{"compound": "butanal adsorbed on amorphous SiO2 with 4.1 Si-CH3 per nm²", "system": "coverage 0.69 per nm², reacted: C5H11O (with CH3 from the surface, on Si)", "method": "HSE06-D3//r2SCAN+rVV10", "remark": "not checked against measurements; one small patch, and a learned potential made the glass; other products may be lower", "reactive adsorption energy from the gas (negative if exothermic) [eV]": -1.99}
{"compound": "C2H2 adsorbed on Si(100)-(2×1) with one OH and one H per dimer, all OH on the same side of the row", "system": "coverage 0.85 per nm², reacted: 2 of its C on 1 Si, inserted into a surface bond, and in the surface 1 Si-Si bond opened", "method": "rev-vdW-DF2//r2SCAN+rVV10", "remark": "not checked against measurements; other products may be lower", "reactive adsorption energy from the gas (negative if exothermic) [eV]": -2.05}